Computed values

| Formula | Space group | Theory | Result |
|---|---|---|---|
| TiRuPtGa | I-4m2 | r2SCAN meta-GGA | N(EF) with SOC 0.26 per eV per atom |
| Ca2MgRh4Sb3 | P-4m2 | r2SCAN meta-GGA | N(EF) with SOC 0.57 per eV per atom |
| Fe2 Pd4 Pt1 | Immm, no. 71 | r2SCAN meta-GGA | N(EF) with SOC 0.65 per eV per atom |
| Ni1 Pt1 | I41/amd, no. 141 | r2SCAN meta-GGA | N(EF) with SOC 1.10 per eV per atom; E_coh (SOC) 4.94 eV atom⁻¹ |
| Mg3WPd12 | P4/mmm | r2SCAN meta-GGA | N(EF) with SOC 0.66 per eV per atom |
| Co5Ni4Pt | P1 | r2SCAN meta-GGA | N(EF) with SOC 0.88 per eV per atom; E_coh (SOC) 4.67 eV atom⁻¹ |
| Ga1 Ir5 Sc4 | P4/mmm, no. 123 | r2SCAN meta-GGA | N(EF) with SOC 0.20 per eV per atom |
| BaPtIn3 | P4/nmm | r2SCAN meta-GGA | N(EF) with SOC 0.53 per eV per atom |